DFT results

HSE06@PBE predicts that diamond cubic silicon [#227] has a computed bandgap energy of 1.1 eV. Measurements on it find a band gap of 1.12 eV (diamond structure).